Computed values

Compound & Symmetry & Functional & Remark & Result \\
\hline
Pb4CdS3Se2 & R3m & MS-B86bl & - & formation enthalpy -0.43 eV/atom \\
HgZnS$_2$ & Pmn2$_1$, no. 31 & DFT (LDA) & without LO-TO splitting & highest-frequency Γ mode without LO–TO splitting 336 cm^-1 \\